Sr3Ga10TiO20 (C2/m) by r2SCAN → distance between the nearest gallium and oxygen atoms 1.81 Å, distance between the nearest titanium and oxygen atoms 1.92 Å, distance between the nearest strontium and oxygen atoms 2.47 Å
Fe1 Mn2 O24 P6 Ti3 (No. 146) by r2SCAN+U → spacing between the uppermost valence band and the next one of like spin 2.46 eV, separation of the valence-band edges of the two spin channels 1.70 eV
C8H5FO4 (P21/m) by r2SCAN+rVV10 → conduction-band density-of-states effective mass 2.8 mₑ, N_C (300 K) 1.2e+20 cm⁻³, energy of the next conduction band above the lowest one 0.00 eV, m_h 3.5 mₑ, density of states effective mass of holes 8.5 mₑ, valence-band effective DOS at 300 K 6.2e+20 cm⁻³
FePt3O8 (P63mc) by r2SCAN → μ_0M 0.33 T, spin polarization P at the Fermi energy 100 %
Ca1 Cd2 Pb2 Sr1 (No. 156) by r2SCAN → reflectivity (450 nm) 65 %, reflectivity (550 nm) 68 %, reflectivity (633 nm) 65 %, reflectivity (650 nm) 63 %
Cu3 In3 Sr1 (No. 59) by r2SCAN → free-carrier plasma energy without interband screening 4.53 eV, smallest principal value of unscreened ħω_p 3.73 eV, lowest bulk plasmon energy 11.36 eV, −ε_1/ε_2 at 633 nm 0.89, total solar absorptance of an opaque surface 30 %, luminous transmittance of a 10 nm thick film 30 %
Ag2 Al1 Y6 (No. 71) by r2SCAN → n(Y 4d) per atom summed over filled states 2.0, mean energy of the filled yttrium 4d states measured from the Fermi level -1.30 eV, n(Ag 4d) per atom summed over filled states 9.7, mean energy of the filled silver 4d states measured from the Fermi level -5.47 eV, n(Al 3p) per atom summed over filled states 2.6, mean energy of the filled aluminum 3p states measured from the Fermi level -1.73 eV
Gd1 K1 Te4 (No. 125) by r2SCAN+rVV10 → largest sphere-integrated spin magnetic moment 7.07 μ_B
O9 P2 Ti2 (No. 12) by r2SCAN → splitting of the top two valence bands 0.01 eV
Na1 O5 Te1 V1 (No. 14) by r2SCAN → ΔE_f -1.97 eV atom⁻¹
B1 Fr1 H4 (No. 216) by HSE06 → calculated smallest direct band-gap energy E_g,dir 6.88 eV, calculated energy gap including spin-orbit interaction 6.62 eV, calculated minimum direct band gap with spin-orbit coupling 6.72 eV
Cl2 P1 Rh1 (No. 156) by r2SCAN+rVV10 → distance between the nearest phosphorus and chlorine atoms 2.01 Å, distance between the nearest rhodium and phosphorus atoms 2.25 Å, distance between the nearest rhodium and chlorine atoms 2.57 Å